First-principles data

| Compound | System | Functional | Remark | Energy gained on bringing a Ru vacancy from far away to a neighbouring site [eV] |
|---|---|---|---|---|
| Si_Ru substitutional defect in amorphous Ru$_{72}$B$_{28}$ | averaged over the different sites | DFT-r2SCAN | not checked against measurements; a learned potential made the glass; some hops differ from the host atom's; sites were chosen for an easy hop of the host's atom | 0.11 |
| In on Ru's site in amorphous Ru50Zr50 | mean over sites | DFT-r2SCAN | not checked against measurements; a learned potential made the glass; some hops differ from the host atom's; sites were chosen for an easy hop of the host's atom | 0.00 |
| Be_Ru substitutional defect in amorphous Ru$_{70}$Ta$_{30}$ | averaged over the different sites | RPBE on r2SCAN geometries | not checked against measurements; a learned potential made the glass; some hops differ from the host atom's; sites were chosen for an easy hop of the host's atom | 0.00 |